Calculated properties

a-InGaZnO4 with a surface OH coverage of 6.9 per nm², reaction O-H* + Ru(tmm)(CO)3 → O-Ru(CO)3(tmm·H)* (Ru(tmm)(CO)3 = tricarbonyl(trimethylenemethane)ruthenium) at a full inhibitor layer of (dimethylamino)trimethylsilane (bound by SiMe3(NMe2) + H* → SiC3H9* + C2H7N; 3.4 per nm²), simulation cell cross-section 1.16 nm²; optB88-vdW//r²SCAN+rVV10 (remark: not checked against measurements; a surface atom is drawn up, over an unknown barrier; from a constrained structure, not a true saddle; one patch of a glass that a learned potential made; the slab has a lower form); transition-state energy (relative to the separated reactants) 2.67 eV; activation barrier (from the adsorbed state) 3.23 eV; shift of the transition-state energy by the inhibitor (inhibited less uninhibited surface, each at its best site) 2.52 eV
amorphous Si2N2O (1.7 NH2/nm², 3.4 OH/nm², 3.4 NH/nm²), reaction N-H* + RuO4 → N-RuO3(OH)*, simulation cell cross-section 1.18 nm²; HSE06-D3(BJ)//r²SCAN+rVV10 (remark: r2SCAN+rVV10 missed its lab check on barriers; its edge-sharing tetrahedra may be unusually reactive; one patch of a glass that a learned potential made; the slab has a lower form); transition-state energy (relative to the separated reactants) 0.97 eV
amorphous SiO2 with 4.1 OH per nm², reaction Ru(acac)2(CO)2 → Ru(acac)2(CO)* + CO (Ru(acac)2(CO)2 = bis(acetylacetonato)dicarbonylruthenium) at a full inhibitor layer of acetic acid (bound by AcOH + OH* → C2H3O2* + H2O; 3.4 per nm²), 1.45 nm² cell; optB88-vdW//r²SCAN+rVV10 (remark: not checked against measurements; an unconfirmed saddle; one patch of a glass that a learned potential made; the slab has a lower form); transition-state energy (relative to the separated reactants) 0.75 eV; shift of the transition-state energy by the inhibitor (inhibited less uninhibited surface, each at its best site) 0.29 eV
carbon-doped oxide (SiCOH) with one CH3 per Si (amorphous Si22C22O33H66 model), reaction Si-O + HCl → Si-Cl + H-O of one molecule with one Si-O bond, at one 1.64 Å bond picked for a low transition state, with the attacked Si bonded to O at 1.62, O at 1.64, O at 1.65 and C at 1.84 Å, and the leaving O to 2 Si at an angle of 127° to the bond; r²SCAN on r²SCAN+rVV10 geometries (remark: barely checked against measurements; the glass is a bond-switching model; probably about 0.2 eV too low, to judge by coupled cluster on molecules); transition-state energy (relative to the free gas and the empty glass) 1.04 eV; activation barrier (from the molecule's lowest state beside the bond) 1.32 eV